1. free-standing (011) slab of polar orthorhombic (Pca21) ZrO2 with 8 cation layers, polar axis along c, 2 H2O adsorbed on each surface and 1 H⁺ transferred from the positive to the negative surface per 38 Å² cell: r²SCAN+rVV10 (remark: not checked against measurements) average M–O_3c bond length on the positive polar face 2.11 Å, avg. Bader charge of O (CN = 3, +P surface) -1.31 e, ⟨d(M–OH)⟩ for OH bound to 1 cation on the P+ face 1.96 Å, average QTAIM charge of OH with 1 cation neighbor at the surface with positive polarization charge -0.64 e, mean bond length ⟨d⟩ between OH and its 2 cation neighbours on the face with positive bound charge 2.19 Å, average Bader charge q_B of OH bridging 2 cations on the positively polarised face -0.71 e
2. free-standing (111) slab of polar orthorhombic (Pca21) Hf0.5Zr0.5O2 with 5 cation layers, P ∥ c, alternating Hf/Zr planes, 2 × (OH⁻ on the P+ face, H⁺ on the P− face) adsorbed per 45 Å²: r²SCAN+rVV10 (remark: not checked against measurements; it may have no barrier to the lower form; only metastable) mean cation–O bond length for 3-coordinate O on the negatively polarized surface 2.16 Å, average Bader charge of 3-fold cation-coordinated oxygen at the negatively polarized surface -1.34 e, mean cation–O bond length for 4-coordinate O on the negatively polarized surface 2.19 Å, average Bader charge of 4-fold cation-coordinated oxygen at the negatively polarized surface -1.34 e, average M–(μ_2-OH) bond length at the P− surface 2.21 Å, mean Bader charge of μ_2-OH on the face at the negative end of the polarization -0.71 e
3. a free-standing (101) film of 5 cation layers cut from tetragonal (P42/nmc) HfO2, indexed on a 3.6 × 3.6 × 5.2 Å cell, at +3% biaxial strain, bare, held to its symmetry: r²SCAN+rVV10 (remark: not checked against measurements; keeps its phase only while its symmetry is held) ⟨M–O⟩ bond length of 3-coordinated surface O atoms 2.27 Å, Bader partial charge averaged over surface oxygen atoms bridging 3 cations -1.34 e, ⟨M–O⟩ bond length of 4-coordinated surface O atoms 2.23 Å, Bader partial charge averaged over surface oxygen atoms bridging 4 cations -1.32 e